BaSrCeFeO6 (space group F-43m); r2SCAN+U; volume per atom: 14.3 Å^3/atom
Hf2CoGa3 (space group Cm); DFT-r2SCAN; magnitude of the Co spin magnetic moment with spin-orbit coupling: 1.10 μB